Simulation summary

Formula  System  Method  Remark  Result
cubic boron arsenide  boron-site scandium (ScB), ground-state configuration in each charge state  r2SCAN  one charge would lose its carrier to a band; not checked against measurements  transition level ε(+/0) measured from the VBM -0.08 eV; ∂(ε(+1/0) − E_VBM)/∂P -10 meV/GPa; rate of change with pressure of EC − ET for the (+1/0) level 3 meV/GPa
H-decorated N dangling bond with two Si neighbours near the interface of Si3N4 on the polar surfaces of GaN  2.7 Å into amorphous Si3N4 from interface 1 (Ga face, (0001), of GaN)  HSE06  one site in one model; a lower structure may be missing; a form with H as a separate proton is probably lower; not checked against measurements  binding energy (BE) relative to gas-phase atomic H (EF − E_VBM = 0 in GaN, positive means bound) 4.24 eV
initially bare α-quartz SiO2(0001), closed by siloxane bridges, then modified (added HF: 0.7 per nm²)  recoil ejection of SiF from the surface, kick along the outward normal to the group SiF as a whole, which has 3 Si-O bonds to the surface and whose Si lies 1.52 Å below the highest atom, 1.44 nm² cell at 0 K  RPBE on r²SCAN geometries  not checked against measurements  neutral SiF removal energy at frozen geometry 14.60 eV
monoclinic hafnia  sulfur–lutetium defect pair (SO–LuHf), charge 0, spin 1/2, on the O site with 3 Hf at a mean 2.08 Å, about C1 symmetry, nucleus: Lu with 6 O at 2.14 to 2.31 Å and 1 S at 2.89 Å, part of the defect, 2.89 Å from the atom with the most spin  HSE06  this charge is never the stable one; the isotropic part lacks core polarization  principal hyperfine value of Lu-175, smallest in magnitude 9.29 MHz; principal ¹⁷⁵Lu hyperfine value (middle in size) 9.87 MHz; principal ¹⁷⁵Lu hyperfine value (largest in size) 35.6 MHz